Calculations on orthorhombic B12 Be2 V1 Y3 [Pbam, orthorhombic] with r2SCAN yield a volume of 9.7 Å³/atom.